With GAM, we obtain for TiCuAl₂ [I4̄m2] an average volume per atom of 15 Å3/atom. With GGA-PBEsol, we obtain for Zr6NiGa2 [P-62m] (remark: without LO-TO splitting) a highest Γ-point phonon frequency of 221 cm⁻¹. With PET-MAD-S 1.6 (machine-learned potential), we obtain for BaPtZn [P-6m2] an average volume per atom of 26 Å3/atom. With GGA-PBEsol, we obtain for Hf₃TaC [Pm3̄m] (remark: without LO-TO splitting) a highest Γ-point phonon frequency of 562 cm⁻¹. Calculations on ScZrTi2P2 [I4mm] with rev-vdW-DF2 yield a density of states within about 0.2 eV of the Fermi energy of 0.718 states/eV per atom. With GGA-PBEsol, we obtain for HgSc₄As₄Se [R3m] (+1.5% axial strain in the [112̄0] direction) a theoretical energy band gap of 1.3 eV. With r²SCAN, we obtain for PdPtAg₁₀ [C2/m] a density of states within about 0.4 eV of the Fermi energy of 0.255 states/eV per atom, a maximum phonon frequency at Γ (simulation cell) of 178.2 cm⁻¹ and a ΔE_mix vs. Cmmm PdAg₅ and Cmmm PtAg₅ of -2.306 meV per atom. With mBJ, we obtain for BiGaO₃ [Cm] ((001) plane strained biaxially by -1%) a theoretical energy band gap of 3.4 eV.